{"compound": "an isolated pair of neutral Cl and Ca atoms", "system": "lowest electronic state found, head-on collision, by centre-of-mass energy", "method": "scalar-relativistic Hartree-Fock", "remark": "not checked against measurements", "classical turning point at 1 eV [Å]": 1.840, "classical turning point at 3 eV [Å]": 1.761, "classical turning point at 10 eV [Å]": 1.578, "classical turning point at 30 eV [Å]": 1.308, "classical turning point at 100 eV [Å]": 0.973, "classical turning point at 300 eV [Å]": 0.717}
{"compound": "gas-phase ion-pair formation e⁻ + Ir(EtCp)2 → Ir(EtCp)⁺ + EtCp⁻ + e⁻", "method": "B2GP-PLYP-D3(BJ)//ωB97X-D3(BJ)", "remark": "not checked against measurements", "Eth (thermochemical, 0 K) [eV]": 9.36}
{"compound": "[WO(OH)2(H2O)3]⁺ in aqueous solution", "system": "distorted octahedral, doublet", "method": "B3LYP-D4/C-PCM with no outer waters", "O-H bond distance (most positive H) [Å]": 0.974, "E_ZPE [kJ/mol]": 274.0, "CN_W": 6}
{"compound": "TiSi (titanium monosilicide)", "space_group": "Pnma", "system": "atomic site-swapping disorder, long-range order parameter 0.90, where 1 is ordered and 0 random, atoms at rest, averaged over directions", "method": "LDA + Kubo-Greenwood on PBEsol geometries", "remark": "not checked against measurements; may be somewhat high, as the method gives the perfect crystal a resistivity too; the host has few or slow carriers, so it may be off severalfold; run without spin, though such a defect may be magnetic", "residual resistivity ρ0 [μΩ-cm]": 168}
{"compound": "gas-phase fragmentation of precursor ion [SiCl(NH2)3]⁻ (a loose complex) to product ion [Si(NH2)3]⁻ by neutral loss of Cl", "method": "ωB97M-V//ωB97X-D3(BJ)", "remark": "not checked against measurements; the ion is at best metastable", "ΔE of dissociation at 0 K [eV]": 3.45}
{"compound": "aqueous reaction Si(NHSiH3)F2-NHSiH3 + OH⁻ (Si–N scission, SiN_x cluster model)", "system": "3 further explicit waters, etchant at 1 mol/L, associative path", "method": "ωB97M-V/SMD//B3LYP-D4", "remark": "this method missed its lab check; ωB97M-V's Si-N barriers are far below those from measured etch rates", "gas-phase electronic energy term in the Gibbs free energy barrier ΔG‡ at 25 °C [kJ/mol]": 88.0, "continuum solvation term of the activation Gibbs energy ΔG‡ at 25 °C [kJ/mol]": -21.0, "ΔZPVE term in ΔG‡ (25 °C) [kJ/mol]": -12.7, "thermal enthalpy part of the Gibbs energy barrier at 25 °C [kJ/mol]": -1.6, "−TΔ‡S (25 °C) [kJ/mol]": 2.3}
{"compound": "gas-phase dissociative ionization e⁻ + TiF4(PMe3) → TiF3(PMe3)⁺ + F + 2 e⁻", "method": "r2SCAN-D4//ωB97X-D3(BJ)", "remark": "not checked against measurements", "Eth (thermochemical, 0 K) [eV]": 11.86}
{"compound": "Si0.5Ge0.5(100) 2×1 with a single H bonded to each dimer atom", "system": "etch step H2O2(g) → H2O (near the surface, with no covalent bond to it) + O (on the site's own Si and its neighbour Ge), with the surface's Si-Ge (the named bond) parted (the first reaction of H2O2 near the Si-Ge dimer bond of (*Ge)(*GeH)(*Si)SiH), at a site where one Si atom starts bonded to H at 1.49, Si at 2.36, Ge at 2.40, Ge at 2.45 Å, 1.22 nm² cell", "method": "transition-state theory on RPBE//r2SCAN+rVV10", "remark": "r2SCAN+rVV10 missed its lab check on barriers; another bond may react more easily; one random arrangement of the alloy", "log10 r (r in s⁻¹ per free site) from the gas phase at 1 Torr, 25 °C": -11.0, "log10 r (r in s⁻¹ per free site) from the gas phase at 1 Torr, 250 °C": -5.2, "log10 r (r in s⁻¹ per free site) from the gas phase at 1 Torr, 600 °C": -1.9}
{"compound": "GaF3 in its bulk form", "space_group": "R-3c", "system": "etch reaction GaF3(s) + C2H6(g) → GaF2(C2H5)(g) + HF(g)", "method": "ωB97M-V//r2SCAN+rVV10", "remark": "only r2SCAN+rVV10 has a lab check's verdict", "total reaction energy per atom removed [eV]": 3.29}
{"compound": "vitreous AlN", "system": "reaction Al-N + NH3 → Al-NH2 + H-N of one molecule with one Al-N bond, at one 2.06 Å bond picked for a low transition state, with the attacked Al bonded to 5 N, and the leaving N to 4 Al at angles of 99°, 116° and 137° to the bond", "method": "PBE0-D3(BJ) on r2SCAN+rVV10 geometries", "remark": "barely checked against measurements; a learned potential made the glass; other bonds change too; probably about 0.2 eV too low, to judge by coupled cluster on molecules; the search is unsure in glasses with a metal; includes the molecule's move from another atom, where it may react more easily; next to no barrier is left with zero-point energy", "barrier to reaction from the molecule's energetically most favourable state beside the bond [eV]": 0.06}
{"compound": "decomposition of the PF adsorbate to F and P adatoms on mixed Al/Ir-terminated IrAl(110)", "method": "harmonic transition-state theory on r2SCAN+rVV10//rev-vdW-DF2", "remark": "the same calculation in rev-vdW-DF2 missed its lab check on barriers; an adsorbate has partly split; the saddle has no imaginary mode on a rigid slab; the saddle is mainly another motion than the bond's breaking", "log10 of the forward rate constant in s⁻¹ at 200 °C": 11.9, "log10 of the forward rate constant in s⁻¹ at 300 °C": 12.1, "log10 of the forward rate constant in s⁻¹ at 400 °C": 12.2}
{"compound": "Au (gold)", "system": "substitutional Rh dopant", "method": "DFT-PBEsol", "remark": "this method missed its lab check", "relaxation volume [Å3]": -3.6, "slope of the defect formation energy versus biaxial strain in the (111) plane (tensile positive) [meV/%]": 25, "strain derivative of the defect formation energy under uniaxial tension along [100] [meV/%]": 3}
{"compound": "the aqueous cleavage of the Si-H bond of Si(SiH3)(CH3)(OH)-H (a cluster model of silicon with carbon) by HF2⁻", "system": "3 further explicit waters, etchant at 1 mol/L, associative path", "method": "PBE0-D3(BJ)/SMD//B3LYP-D4", "remark": "this method missed its lab check", "G(reactant complex) − G(separated reactants) at 25 °C [kJ/mol]": 19.3, "Gibbs activation energy ΔG‡ of TS1 measured from the separate reactants (2 H transfers with formation of the Si-F bond, 25 °C) [kJ/mol]": 63.3, "free energy of the adduct intermediate relative to the isolated reactants at 25 °C [kJ/mol]": 48.0, "ΔG‡ of TS2 (Si–H scission with H transfer, 25 °C) measured from the separated reactants [kJ/mol]": 61.6, "G_rel of the product complex (25 °C, reference: infinitely separated reactants) [kJ/mol]": -62.5}
{"compound": "gaseous Zr(vinyl)(OMe)3", "method": "PBE0-D3(BJ)", "dipole moment [D]": 2.04, "energy of the highest occupied molecular orbital [eV]": -7.00, "computed HOMO-LUMO energy gap [eV]": 6.50, "vibrational zero-point energy [kJ/mol]": 432.9, "S° at T = 298 K [J/(mol K)]": 532, "strongest infrared absorption peak, harmonic wavenumber [1/cm]": 1208}
{"compound": "bare Ru(0001)", "system": "reaction RuCp2 → C10H9Ru* + H* (by C-H scission; RuCp2 = bis(cyclopentadienyl)ruthenium) at a full inhibitor layer of butylphosphonic acid (bound by BuPO3H2 → PC4H10O3* + ½ H2; 5.7 per nm²), 1.57 nm² cell, gas at 10 Pa", "method": "transition-state theory on optB88-vdW//r2SCAN+rVV10", "remark": "not checked against measurements; a structure isn't fully relaxed; an inhibitor lifts off the surface, over an unknown barrier; from a constrained structure, not a true saddle; includes a rearrangement of the surface; the inhibitors move aside, over an unknown barrier; the reference layer relaxed to a lower form; with estimated vibrations", "Arrhenius activation energy at 250 °C, relative to the adsorbed state [eV]": 5.04, "log10[k(250 °C)/s⁻¹] for the adsorbed precursor state reacting": -36.5, "log10 of the reaction probability at 250 °C": -45.9}
{"compound": "adsorbed HCl on Si-terminated C54-TiSi2(111)", "method": "r2SCAN+rVV10//rev-vdW-DF2", "remark": "the same calculation in rev-vdW-DF2 missed its lab check", "E_ads (negative if bound) [eV]": -0.23}
{"compound": "aqueous-phase association [VO(OH)3] + C2H2O4 ⇌ [VO(C2O4)(OH)(H2O)2]", "system": "ligand, in any protonation state: oxalate", "method": "PBE0-D3(BJ)/SMD//B3LYP-D4 with 12 explicit outer waters", "remark": "not checked against measurements, and ωB97M-V/SMD's mean absolute error on binding constants is 1.8 log units", "log10 equilibrium constant (25 °C)": 2.6}
{"compound": "InP (indium phosphide)", "system": "Bi on the P site, in the growth that favours it most, with chemical potentials relative to the elements of -0.08 eV for Bi and -0.71 eV for P", "method": "r2SCAN+rVV10 with HSE06 band edges", "remark": "the defect may not keep this charge in a larger cell; not checked against measurements", "ΔEf(q = +2) with the Fermi energy at the VBM [eV]": 0.87}
{"compound": "oxidative addition Ru(CO)3(g) + H2(g) → RuH2(CO)3(g)", "method": "ωB97X-D3(BJ)", "charge on the ruthenium centre in the product by Hirshfeld partitioning [e]": 0.21}
{"compound": "monoclinic HfO2", "space_group": "P21/c", "system": "vacancy of O, charge +1, spin 1/2, on the O site with 3 Hf at a mean 2.08 Å, about C1 symmetry, nucleus: Hf with 7 O at 2.04 to 2.25 Å, 3.39 Å from the atom with the most spin", "method": "DFT-HSE06", "remark": "hardly checked against measurements for such a metal; the orbital term is left out, and may be large; the isotropic part lacks core polarization", "¹⁷⁷Hf HFC principal value Aii (lowest in magnitude) [MHz]": 13.8, "intermediate-magnitude principal value of the ¹⁷⁷Hf hyperfine tensor [MHz]": 14.3, "hafnium-177 hyperfine interaction tensor eigenvalue farthest from zero [MHz]": 15.3}
{"compound": "beta-Ga2O3", "space_group": "C2/m", "system": "Sn on Ga's site, octahedral Ga site, charge +1, no free-carrier scattering, averaged over directions", "method": "HSE06 (partly with r2SCAN force constants) + T-matrix and Boltzmann transport", "remark": "the same calculation in r2SCAN missed its lab check on dopants that give free carriers; the defect's scattering is probably a little low", "number density of defects degrading the 300 K lattice thermal conductivity by 10% [cm⁻³]": 2.3e+20}
{"compound": "ZnInGaO4 (indium gallium zinc oxide)", "space_group": "R3m", "system": "Fe in an interstitial position, ordered model, charge +3, 5 unpaired electrons, no free-carrier scattering, averaged over directions", "method": "r2SCAN + T-matrix and Boltzmann transport", "remark": "this method missed its lab check on dopants that give free carriers; the defect's scattering is probably a little low; leaves out scattering by the defect's spin or reorientation; the real, disordered material conducts heat much less well", "number density of defects degrading the 300 K lattice thermal conductivity by 10% [cm⁻³]": 1.3e+19, "number density of defects degrading the 300 K lattice thermal conductivity by 50% [cm⁻³]": 3.2e+20}
{"compound": "Si2ON2", "space_group": "Cmc21", "system": "interstitial Pt", "method": "DFT-HSE06", "remark": "a lower state may be missing; this method missed its lab check on levels", "ZPL (e⁻ capture at q = +1) [eV]": 4.07, "Franck–Condon shift for electron capture at charge +1 [eV]": 1.51, "mean phonon energy of the q → q − 1 electron-capture transition with q = +1 [meV]": 59, "classical barrier for nonradiative electron capture in the +1 charge state [eV]": 1.08, "emission peak energy for radiative electron capture in charge state +1 [eV]": 2.56, "emission linewidth at 300 K for electron capture by the +1 charge state [eV]": 0.78}
{"compound": "amorphous In-Ga-Zn-O (In:Ga:Zn = 1:1:4)", "system": "O atom (bonded to 1 Ga and 3 Zn; 3.42 Å from the defect) at interstitial H (charge +1; as a hydroxyl; nearest metals Zn at 2.3 Å, Zn at 2.5 Å, Zn at 2.5 Å, In at 2.6 Å and Ga at 2.7 Å)", "method": "DFT-r2SCAN", "remark": "such values missed their lab check; a learned potential made the glass", "¹⁷O NMR quadrupolar coupling parameter C_Q [MHz]": 1.95, "quadrupolar asymmetry": 0.42}
{"compound": "reaction Mo(N(CH3)2)(NH)* → Mo(N(CH3)2)* + NH* on Mo/N-terminated β-Mo2N(001)", "method": "optB88-vdW//rev-vdW-DF2", "remark": "the same calculation in rev-vdW-DF2 missed its lab check", "transition-state energy relative to the adsorbed reactant [eV]": 1.47}
{"compound": "Ir (iridium)", "space_group": "Fm-3m", "system": "freestanding 1.16-nm-thick (100)-oriented thin film, 6 atomic layers, with 6.7 O atoms/nm² adsorbed in an ordered layer on the top face", "method": "PBEsol on rescaled r2SCAN geometries", "DOS at EF per conductor atom [states/(eV atom)]": 1.09}
{"compound": "AgMo6Se8", "space_group": "R-3", "system": "r2SCAN structure", "method": "LAK + Boltzmann transport with a constant mean free path", "remark": "the same calculation in r2SCAN missed its lab check", "nH(295 K) from the magnitude of the mean Hall coefficient [×10²² cm⁻³]": 2.66, "Hall-effect mobility at 295 K per nm of carrier mean free path [cm² V⁻¹ s⁻¹]": 0.587}
{"compound": "La7Pd3 intermetallic", "space_group": "P63mc", "system": "r2SCAN structure", "method": "r2SCAN with spin–orbit coupling + Boltzmann transport with a constant relaxation time", "remark": "the same calculation in r2SCAN missed its lab check on Hall coefficients for a constant mean free path", "low-field Hall coefficient R0 for H ∥ a at T = 295 K [×10⁻¹⁰ m³/C]": 5.76, "295 K low-field ordinary Hall coefficient (B along c, electrons negative, holes positive) [×10⁻¹⁰ m³/C]": -10.4, "ordinary Hall effect (OHE) coefficient averaged over orientations at 295 K (weak field, negative for electrons) [×10⁻¹⁰ m³/C]": 0.368}
{"compound": "formation of Ir(CH2CHCH2)* and CH3CHCH2* from Ir(CH2CHCH2)2* and H* on the Si-terminated (011) facet of IrSi (unit cell with b < a < c)", "method": "optB88-vdW//rev-vdW-DF2", "remark": "this method puts whole depositions too far uphill", "ΔE_rxn (species adsorbed separately) [eV]": -0.51}
{"compound": "amorphous SiO2 surface bearing 4.1 OH per square nanometre", "system": "etch step (*O)3Si(OH) + H2O(g) → (*O)2Si(OH)2 + *OH (H2O breaking the Si-O back bond), at a site where one Si atom starts bonded to O at 1.60, O at 1.63, O at 1.64, O at 1.64 Å, 1.45 nm² cell", "method": "transition-state theory on ωB97M-V//r2SCAN+rVV10 with a CCSD(T) cluster correction", "remark": "r2SCAN+rVV10 missed its lab check on barriers; a higher saddle may lie on the way; one patch of a glass that a learned potential made; one site of one small amorphous model; the surface is metastable, as it has a lower form", "log10 r (r in s⁻¹ per free site) from the gas phase at 1 Torr, 25 °C": -17.9, "log10 r (r in s⁻¹ per free site) from the gas phase at 1 Torr, 250 °C": -9.5, "log10 r (r in s⁻¹ per free site) from the gas phase at 1 Torr, 600 °C": -5.0, "lg(k/s⁻¹) at 25 °C, reactant already adsorbed": -15.4, "lg(k/s⁻¹) at 250 °C, reactant already adsorbed": -3.5, "lg(k/s⁻¹) at 600 °C, reactant already adsorbed": 2.8}
{"compound": "(0001) facet of wurtzite-type ZnO bearing 5.6 bridging hydroxyl (OH) groups per square nanometer", "system": "reaction Hf(NMe2)4 → Hf(NMe2)3* + NMe2* (with further changes of bonds; Hf(NMe2)4 = tetrakis(dimethylamido)hafnium), 1.08 nm² cell, gas at 10 Pa", "method": "transition-state theory on HSE06-D3(BJ)//r2SCAN+rVV10", "remark": "r2SCAN+rVV10 missed its lab check on sticking probabilities; crowded by its periodic images; includes a rearrangement of the surface; other bonds change too; the polar slab has an unscreened field; the saddle may be that of another motion; with estimated vibrations", "log₁₀ of the net reaction rate per surface site (s⁻¹) at 150 °C, side reactions ignored": 4.1, "log₁₀ of the net reaction rate per surface site (s⁻¹) at 250 °C, side reactions ignored": 4.1, "log₁₀ of the net reaction rate per surface site (s⁻¹) at 350 °C, side reactions ignored": 4.0, "log₁₀ of the net reaction rate per surface site (s⁻¹) at 450 °C, side reactions ignored": 4.0}
{"compound": "second transition state in the aqueous cleavage of the B-O bond of B(OH)2-OSi(OH)3 (a cluster model of borosilicate glass) by OH⁻", "system": "3 further explicit waters, etchant at 1 mol/L, associative path; at this point: B-O breaks", "method": "ωB97M-V/SMD//B3LYP-D4", "Wiberg bond order between the central B and the leaving O": 0.24, "intrinsic atomic orbital (IAO) charge on the B center [e]": 0.91, "IAO charge on the leaving O [e]": -1.01}